DFT results

zinc blende gallium arsenide (F-43m), complex of N at the As position and a Ga-on-As antisite (N_As–Ga_As), charge +1, spin 1/2, about C1 symmetry, nucleus: As with 4 Ga at 2.44 to 2.54 Å, 3.83 Å from the atom with the most spin by HSE (remark: the isotropic part lacks core polarization; in a test radical the isotropic part was over 25% off the all-electron value) -> Fermi contact hyperfine constant of ⁷⁵As 46.7 MHz, axial component T of the As-75 hyperfine tensor (A∥ = a_iso + 2T) 20.1 MHz